{"formula": "wurtzite AlN co-doped with 25% Mg and 25% Zr on the cation sublattice, with the dopants forming complete columns along the c axis", "case": "Al24Mg12Zr12N48 supercell, zero stress", "xc": "DFT (LDA)", "vL along c at constant D [km/s]": 7.88}
{"formula": "gaseous SiCl2(OH2)⁻", "case": "doublet, in loosely held pieces, anion of: aquadichlorosilicon", "xc": "ωB97X-D3(BJ)", "shortest Si–Cl distance [Å]": 2.220, "Si–O separation [Å]": 4.121}
{"formula": "NO* → N* + O* on Mo(110)", "xc": "optB88-vdW//rev-vdW-DF2", "remark": "the same calculation in rev-vdW-DF2 missed its lab check; no saddle was found on the path", "barrier along the proposed path, relative to the adsorbed reactant [eV]": 0.00}
{"formula": "splitting of chemisorbed CH3NH into adsorbed CH3N and a hydrogen adatom on Al-terminated Al3Ti(110)", "xc": "harmonic transition-state theory on RPBE//rev-vdW-DF2", "log10(kf/s⁻¹) at 200 °C": 3.3, "log10(kf/s⁻¹) at 300 °C": 5.0, "log10(kf/s⁻¹) at 400 °C": 6.2, "log10 of the reverse rate coefficient in s⁻¹ per surface site at 300 °C, for unit coverages of the reacting species": 5.7}